wurtzite AlN (P63mc), O on N's site next to O on N's site, charge +1, spin 1/2, about Cs symmetry, nucleus: Al with 3 N at 1.85 to 1.88 Å and 1 O at 1.87 Å, 3.21 Å from the atom with the most spin, mean of 2 alike; r2SCAN on HSE06 geometries (remark: this charge is never the stable one; the isotropic part lacks core polarization); isotropic ²⁷Al hyperfine coupling a 27.5 MHz; axial ²⁷Al hyperfine coupling b (A∥ = a + 2b) 1.73 MHz
alpha-Al₂O₃ (R3̄c), Ruᵢ, charge +1, spin 1/2, about Ci symmetry, nucleus: Al with 6 O at 1.82 to 1.99 Å, 3.73 Å from the atom with the most spin, mean of 2 alike; PBEsol on HSE06 geometries (remark: the isotropic part lacks core polarization); isotropic ²⁷Al hyperfine coupling a 15.2 MHz; axial ²⁷Al hyperfine coupling b (A∥ = a + 2b) 1.21 MHz